First-principles data

## Ir(111)-(2×2) with 0.25 ML of O in fcc sites, surface Ir atom (bonded to 9 Ir, and to Cl of the adsorbate; 1.2 Å below the adsorbate-free surface's top heavy atom) beside intact adsorbed AlCl3, coverage 0.98 × 10¹⁴ cm⁻²
r2SCAN on r2SCAN+rVV10 geometries results
Bader charge of Ir (ground state): 0.08 e
Bader charge of Ir (with the core hole, counting its charge): -0.09 e